Calculated properties

Compound  Space group  Case  Method  Remark  Result  experimental value
ZnPd₆La₂  P-3m1, No. 164  -  HISS  -  density of states within about 0.4 eV of the Fermi energy 0.190 states/eV per atom  -
HgB2C8N8  P-3m1  sheet, 2 layers  rVV10  -  ionization energy 9.7 eV  -
CdFrI₃(001) slab  C2/m, No. 12  12.2 Å thin film  DFT-PBEsol  -  CBM depth below vacuum 2.9 eV  -
Pd₃Sr₃Si  P-1, No. 2  neutral point defect V_Pd (next to 2 Pd), 28-atom host supercell  r²SCAN+D3(BJ)-ATM  -  density of states within about 0.4 eV of the Fermi energy 0.474 states/eV per atom  -
marcasite-type RuN₂  -  point defect Br_N, 1 of 16 replaced  DFT-r2SCAN  -  length of lattice vector a 4.128 Å; unit-cell edge length b 4.974 Å; lattice parameter c 2.823 Å; average distance from the impurity site to its closest neighbour 2.012 Å; change in average atomic volume 7.633 %  -
Cd6STe5  C222  neutral Te vacancy (site 1 of 3), 24-atom cell  DFT-r2SCAN  -  average outward displacement of the defect's nearest neighbors -0.074 Å; max. displacement of host atoms 1.042 Å  -
ZnRuBa₂N  P4/mmm, No. 123  -  HISS  -  density of states within about 0.4 eV of the Fermi energy 0.471 states/eV per atom  -
W₂LaRbO₈  C2/m, No. 12  point defect P_O (site 4 of 5), 1 of 16 replaced  DD-RSH-CAM  -  calculated largest eigenvalue gap in the neighborhood of the Fermi level 2.465 eV; calculated HOMO-LUMO gap 2.465 eV; total spin moment per cell 1 Bohr magnetons  -
RuCo2CuAl4  I4/mmm  -  DFT-PBEsol  -  elastic tensor component C33 234.6 GPa; elastic tensor component C44 131.2 GPa; VRH Poisson's ratio 0.265; longitudinal wave speed cL in a polycrystal 6.928 km/s; transverse wave speed cT in a polycrystalline solid 3.917 km/s; Debye temperature derived from elastic moduli 564.3 K  -
Ag₂AuCa₄  R-3m, No. 166  neutral point defect V_Ca (5-fold site), 28-atom cell, μi = μi(pure element)  DFT-PBEsol  -  energy of formation 1.4 eV  -
AlMg₃Pd₄  Im-3m, No. 229  -  EAM (force field)  -  volume 17 Å³ per atom  -
rocksalt GaN  Fm-3m, No. 225  point defect Na_Ga, 1 of 27 replaced  DFT-HSE06  -  calculated largest eigenvalue gap in the neighborhood of the Fermi level 2.212 eV; calculated HOMO-LUMO gap 0.000 eV  undoped GaN (2H, P63mc): band gap = 3.39 eV (direct)
naquite (FeSi)  -  point defect Cu_Si, 1 of 16 replaced  r²SCAN+rVV10  doubtful: the cells may be in different spin or electronic states, so their differences needn't come from the stated change  substitution energy 1.5 eV  -
Ga₂TiZr₂(100) slab  P4/mbm, No. 127  7.0 Å thin film  BEEF-vdW  -  magnetic moment per atom 0.4 μB/atom  -
Sc4InC2S  P-6m2  neutral N interstitial, 32-atom cell  MS-PBEl  -  density of states within about 0.4 eV of the Fermi energy 0.286 states/eV per atom  -
FeScSi  -  (100)-oriented film, around 10 Å in thickness, indices relative to the ordered structure's axes, outermost Fe exchanged for Mn  DFT-r2SCAN  doubtful: the cell isn't fully relaxed  E_vac − EF 3.9 eV  -